Calculated properties

Formula	Space group	System	Method	Remark	Result
amorphous In-Ga oxide (In:Ga = 3:1)	-	In atom (bonded to 5 O; to 6 O without the defect; 2.65 Å from the defect) at an O vacancy (charge 0; the missing O was bonded to 2 In and 2 Ga; nearest metals Ga at 1.8 Å, In at 1.9 Å, Ga at 2.2 Å, In at 2.7 Å and Ga at 3.3 Å)	r2SCAN	not checked against measurements; a learned potential made the glass; it may ionize in a larger cell; with the core hole its sign may differ	initial-state chemical shift of the In 1s binding energy from its mean in the defect-free film 0.06 eV; ΔEB(In 1s, initial state) with respect to the same site in the defect-free cell 0.02 eV
polar orthorhombic (Pca21) HfO2	-	clamped to the polar phase's (001) plane at +1% biaxial strain, in its own lowest orientation	r2SCAN+rVV10	not checked against measurements	shortest edge length of the pseudo-cubic unit cell 4.991 Å; intermediate-length cell edge in the pseudocubic setting 5.069 Å; maximum pseudocubic lattice parameter 5.283 Å
4-monolayer-thick WS2 film stacked AbA/BcB/AbA/BcB from bottom to top	-	stacking listed bottom to top, anions in uppercase, symmetric dual-gate doping, electronic temperature 300 K, fixed atomic positions	rev-vdW-DF2 with spin-orbit coupling	not checked against measurements; rough if the carriers fill a light pocket	Fermi level relative to the valence band maximum at a hole density of 3×10¹³ cm⁻² -93 meV; Fermi level relative to the valence band maximum at a hole density of 1×10¹³ cm⁻² -24 meV; Fermi level relative to the valence band maximum at a hole density of 0.3×10¹³ cm⁻² 20 meV; Fermi level position with respect to the CBM for 0.3×10¹³ electrons/cm² -49 meV; Fermi level position with respect to the CBM for 1×10¹³ electrons/cm² -13 meV; Fermi level position with respect to the CBM for 3×10¹³ electrons/cm² 29 meV
polycrystalline Au (fcc) line with a 0.5 nm nonconducting liner	-	2:1 depth:width trench, 295 K, diffuse surface scattering, grain length = wire width	r2SCAN + a Boltzmann-Landauer line model	not checked against measurements; some of the line model's inputs missed their lab checks; the functionals differ widely on the bulk resistivity; the grain boundaries' resistance may not be converged; the grain boundaries' resistance may depend on the cell	line resistance per unit length at 8 nm trench width 1350 Ω/μm; line resistance per unit length at 10 nm trench width 690 Ω/μm; line resistance per unit length at 15 nm trench width 214 Ω/μm; line resistance per unit length at 20 nm trench width 96.4 Ω/μm; line resistance per unit length at 50 nm trench width 9.18 Ω/μm
wurtzite ZnO with Cd on 25% of the cation sites	-	(0001) film at -2% biaxial strain, one quasi-random Zn36Cd12O48 cell, single domain	LDA	the same calculation in r2SCAN+rVV10 missed its lab check; the gap is narrow, which makes responses unsure	piezoelectric charge constant d33,f of a clamped film, perpendicular to the film plane 4.98 pm/V
the reaction CH3C(CH2)C(CH2)CH2* → CH3C(CH)C(CH2)CH2* + H* on Al-terminated RuAl(100)	-	-	rev-vdW-DF2	-	length of the breaking C-H bond in the transition state 1.53 Å; rigid-slab imaginary frequency at the first-order saddle point, given as a positive number 841 cm⁻¹; net Bader charge of the adsorbate at the transition state -2.28 e; ZPE correction to Ea,fwd -0.18 eV
gaseous SnF4(SMe2)	-	name: (dimethyl sulfide)tetrafluorotin	ωB97M-V//ωB97X-D3(BJ)	not checked against measurements	vertical ionization potential 10.88 eV; IE_ad (cation made up of loosely associated fragments) 9.28 eV; EA_vert 0.40 eV; adiabatic electron affinity (AEA) 1.81 eV; anion VDE 3.20 eV
diamond-cubic Ge	Fd-3m	Au on Ge's site, net spin 1 μB at charge 0 and 0 μB at charge -1	HISS	the spin is unsure; such values missed their lab check	Franck–Condon relaxation energy in charge state 0 after a vertical transition from charge state -1 0.08 eV; mean number of phonons emitted (Huang–Rhys factor) on relaxing in charge state 0 from the charge -1 geometry 6.8; ħω_eff, charge state q = 0, along the 0/-1 configuration coordinate 11 meV; Franck–Condon relaxation energy in charge state -1 after a vertical transition from charge state 0 0.11 eV; mean number of phonons emitted (Huang–Rhys factor) on relaxing in charge state -1 from the charge 0 geometry 9.0; ħω_eff, charge state q = -1, along the 0/-1 configuration coordinate 12 meV
bare, unpassivated (101) surface of the anatase polymorph of TiO2	-	surface Ti atom (bonded to 7 O; 1.4 Å below the adsorbate-free surface's top heavy atom) beside reacted F2 (split into 2 × F (on Ti)), adsorbed at a surface density of 0.86 × 10¹⁴ per cm²	r2SCAN ΔSCF on r2SCAN+rVV10 geometries	its lab check passed, but had no case like this; its calibration, in a metal, may not carry over; other products may be lower; less sure for a transition metal in a compound	EB(Ti 2p3/2) (adsorbate-free surface E_vac = 0, calibrated to one experimental line) 463.53 eV
H–Si(100)(2×1) with one Si–H bond per dimer atom	-	Cl atom (in Cl2HMoO; bonded to Mo; one of 2 alike) of reacted MoO2Cl2 (split into Cl2HMoO (with H from the slab, on Si) and O (on Si)), adsorbed at a surface density of 0.85 × 10¹⁴ per cm²	r2SCAN ΔSCF on r2SCAN+rVV10 geometries	not checked against measurements; other products may be lower	initial-state Cl 2p3/2 chemical shift referenced to Mo-bonded Cl in the free MoO2Cl2 molecule -0.79 eV
InGaZnO4 (amorphous, low density, 4.75 g/cm³)	-	O atom (bonded to 1 In, 1 Ga and 1 Zn; 2.58 Å from the defect) at interstitial H (charge -1; as a hydroxyl; nearest metals Zn at 2.5 Å, In at 2.6 Å, Zn at 2.6 Å, In at 3.0 Å and Zn at 3.0 Å)	r2SCAN	such values missed their lab check; a learned potential made the glass; it may ionize in a larger cell; metals trap two of the electrons, and in HSE06 such forms are almost never as stable as charge +1	nuclear quadrupole coupling constant C_Q of ¹⁷O 4.54 MHz; electric field gradient asymmetry parameter 0.56
the reaction SiH3* → SiH2* + H* on Si-terminated hexagonal MoSi2(10-11)	-	-	r2SCAN+rVV10//rev-vdW-DF2	not checked against measurements	reaction energy for separately adsorbed reactants and products -0.49 eV
4H-carborundum	-	boron substitutional on silicon, Si(h) site, total magnetization 1 μ_B (q = 0) and 0 μ_B (q = -1)	HSE06 + one-dimensional multiphonon theory	the carrier changes its orbital on the way; such values missed their lab check badly, and real capture can be far faster	electron-capture cross section of the 0 charge state at 300 K, direct multiphonon process 3.9e-23 cm²; electron-capture cross section of the 0 charge state at 150 K, direct multiphonon process 1.2e-23 cm²; electron-capture cross section of the 0 charge state at 450 K, direct multiphonon process 1.8e-22 cm²; electron trapping coefficient at 300 K via direct multiphonon emission, trap charge state 0 prior to capture 7.7e-16 cm³/s; Ea of the electron capture cross section around 300 K, defect initially in charge state 0 0.08 eV
isolated GeO2(001) slab of 10 cation planes built from the α-PbO2-like Pbcn phase	-	orientation given in the axes of a 4.3 × 5.3 × 4.8 Å cell, both faces clean	r2SCAN+rVV10	not checked against measurements	avg. cation Bader charge, cation layer no. 1 from surface, avg. of both faces 2.44 e; avg. cation Bader charge, cation layer no. 2 from surface, avg. of both faces 2.58 e; avg. cation Bader charge, cation layer no. 3 from surface, avg. of both faces 2.59 e; avg. cation Bader charge, cation layer no. 4 from surface, avg. of both faces 2.59 e; avg. cation Bader charge, cation layer no. 5 from surface, avg. of both faces 2.59 e
baddeleyite (zirconium(IV) oxide)	-	boron substitutional on zirconium, μ_B = 0 eV and μ_Zr = 0 eV, referenced to the elements	r2SCAN with HSE06 band edges + a polaron self-interaction correction	not checked against measurements	formation energy E_f of the defect with charge 0 for a Fermi level at the top of the valence band 7.18 eV
H diffusion into the Si-terminated NiSi2(111) surface	-	2.0 H/nm², most stable site at depth ≤ 2.58 Å → most stable site at 2.58–5.16 Å depth	rev-vdW-DF2	not checked against measurements	overall ΔE‡ (no ZPE correction) 0.68 eV; zero-point energy (ZPE) contribution to the activation barrier -0.12 eV; pre-exponential factor at 300 °C 1.4e+13 s⁻¹
WO2Cl2(OH)2²⁻ (aq)	-	singlet state, octahedral geometry	ωB97M-V/SMD//B3LYP-D4 with 12 explicit outer waters	-	total IAO charge on the outer water molecules -0.34 e
H_i near the a-Al2O3/a-In3GaZn2O8 interface	-	distance to interface 1 = 5.8 Å, in a-Al2O3, CN(O) = 1 at q = +1, CN(Al) = 2 at q = -1	HISS	one site in one model; its depth differs with its charge; the same calculation in HSE06 missed its lab check	U_eff = E(q+1) + E(q−1) − 2E(q) at q = 0 -3.34 eV
gas-phase reaction Si(NMe2)3(OiPr) → Si(NMe2)3(OH) + propene	-	-	ωB97M-V//PBE0-D3(BJ)	not checked against measurements	one-step enthalpy of the transition state relative to the reactants at 298 K 258.2 kJ/mol; ΔG‡ (298 K, 1 bar), one step 256 kJ/mol; ΔG‡ (500 K, 1 bar), one step 255 kJ/mol; ΔG‡ (700 K, 1 bar), one step 253 kJ/mol
gaseous WO(OMe)⁻	-	triplet, anion of: methoxooxotungsten	ωB97X-D3(BJ)	a ground state's spin is unsure	energy of zero-point vibrations 1.178 eV; smallest harmonic wavenumber 8 cm⁻¹; highest vibrational frequency in the harmonic approximation 3034 cm⁻¹
gaseous (SiMe2OMe)2O	-	name: 1,3-dimethoxytetramethyldisiloxane	PBE0-D3(BJ)//ωB97X-D3(BJ)	-	vertical ionization potential 9.32 eV
*SiClF → *SiCl + *F on t-WSi2(112) (tetragonal phase, Si-terminated)	-	-	rev-vdW-DF2	not checked against measurements	reaction energy for separately adsorbed reactants and products -0.22 eV
the aqueous cleavage of the Si-H bond of Si(GeH3)F2-H (a cluster model of SiGe) by OH⁻	-	3 further explicit waters, etchant at 1 mol/L, associative path	B3LYP-D4/C-PCM	this method missed its lab check; another path, with a much lower barrier, may be taken instead	rise in G at 25 °C evaluated between the same two points as the ωB97M-V barrier 81.8 kJ/mol
aqueous reaction H3PO4 + H4O7Si4 (SMILES O[Si]12O[SiH]3O[SiH](O[SiH](O3)O1)O2) → H2O + H5O10PSi4 (SMILES O=P(O)(O)O[Si]12O[SiH]3O[SiH](O[SiH](O3)O1)O2)	-	1 molar in pure water, molecules treated as undissociated, explicit solvent omitted	ωB97M-V/SMD//B3LYP-D4	checked against only a few measurements	reaction free energy at 25 °C 18.0 kJ/mol; electronic reaction energy 2.0 kJ/mol